DFT results

We ran DFT-HSE06 on a niobium–scandium defect pair (NbZr–ScZr) in monoclinic zirconium oxide (charge -1, spin 1/2, about C1 symmetry, nucleus: Zr with 7 O at 2.06 to 2.27 Å, 3.32 Å from the atom with the most spin) (remark: hardly checked against measurements for such a metal; the isotropic part lacks core polarization) and found that its axial hyperfine parameter b of ⁹¹Zr (defined by A∥ = a + 2b) is -0.39 MHz.
When a fluorine dopant on a phosphorus site (FP) in Al<sub>3</sub>GaP<sub>4</sub> in P-43m, #215 (ordered compound, μ<sub>i</sub> set to the pure elements) is calculated with rev-vdW-DF2 with HSE06 band edges (remark: not checked against measurements), the energy of defect formation with the Fermi level at the gap centre is -1.38 eV and the most stable charge state with the Fermi level at midgap is 0.00 e.
We ran optB88-vdW//rev-vdW-DF2 on adsorbed CH<sub>3</sub>NCH<sub>2</sub> on Pt(111) (remark: the same calculation in rev-vdW-DF2 missed its lab check on binding energies) and found that its harmonic Gibbs free energy of adsorption at 10 Pa and 200 °C is -0.14 eV, its harmonic Gibbs free energy of adsorption at 10 Pa and 300 °C is 0.15 eV and its harmonic Gibbs free energy of adsorption at 10 Pa and 400 °C is 0.43 eV.
When the Co monomer on Mo(110) with a quarter of the first-layer atoms replaced by Ag is calculated with r2SCAN+rVV10 (remark: functionals disagree on its spin; the added element's arrangement is assumed), the energy change on swapping places with a surface atom is -0.994 eV.